{"formula": "Ti4VCN4", "sg": "Immm, No. 71", "case": "-1% isotropic strain within the (001) plane", "xc": "LAK", "electronic density of states near the Fermi level (within about 0.2 eV) [states/eV per atom]": 0.436}
{"formula": "InAlSb2", "sg": "P-4m2, No. 115", "case": "under uniaxial strain of +1.6% in the [001] direction", "xc": "PBE+D4", "harmonic mean of the directional hole effective masses [m0]": 0.079, "total energy per atom referenced to zero strain [meV/atom]": 1.108, "uniaxial stress (+ tensile, − compressive) [GPa]": 0.712}
{"formula": "CdPSe3", "sg": "R-3", "case": "-1% biaxial strain in the (0001) plane", "xc": "PET-OMAD-S+D3(BJ) (machine-learned potential)", "volume per atom [Å³/atom]": 22.2}
{"formula": "CuAu-I ordered GaInAs2", "sg": "P-4m2", "case": "-0.5% biaxial strain in the (001) plane", "xc": "LDA", "total energy per atom referenced to zero strain [meV/atom]": 0.399, "half-trace of the in-plane stress tensor (compression negative) [GPa]": -0.485}
{"formula": "MnS", "sg": "R-3m, No. 166", "case": "-2.4% isotropic strain within the (0001) plane", "xc": "r2SCAN", "net spin moment [μB per atom]": 0.00}
{"formula": "WReS4", "sg": "Pm, No. 6", "xc": "PBE+D3(BJ)", "calculated bandgap [eV]": 0.00}
{"formula": "LiFeP", "sg": "P4/nmm, No. 129", "case": "under uniaxial strain of -1.5% in the [001] direction", "xc": "rSCAN", "electronic density of states near the Fermi level (within about 0.2 eV) [states/eV per atom]": 0.475}
{"formula": "TiNb2TaC4", "sg": "P2/m, No. 10", "xc": "MACE-MPA-0 (machine-learned potential)", "volume per atom [Å³/atom]": 11.0}
{"formula": "Gd2SeP", "sg": "R-3m, No. 166", "xc": "PBEsol", "ΔEf [eV/atom]": -1.87}
{"formula": "tetragonal perovskite PbTiO3", "case": "under uniaxial strain of +1.5% in the [110] direction", "xc": "B3LYP", "calculated minimum direct band gap [eV]": 4.478}
{"formula": "HfZrS4", "case": "isolated sheet, biaxial strain ε∥ = +3%", "xc": "LAK", "ionisation energy [eV]": 7.03}
{"formula": "SnSiO4", "sg": "C2, No. 5", "case": "+3% isotropic strain within the (100) plane", "xc": "HSE06@PBE", "calculated bandgap [eV]": 3.96}